Q: What does r2SCAN with semicore states give for an O atom (bonded to 2 Ga and 2 Zn at 1.85 to 2.23 Å) in low-density amorphous InGaZnO4 (5.24 g/cm³) (defect-free, quenched sample 7) (remark: such values missed their lab check; a learned potential made the glass)?
A: The nuclear quadrupole coupling constant C_Q of ¹⁷O is 3.05 MHz.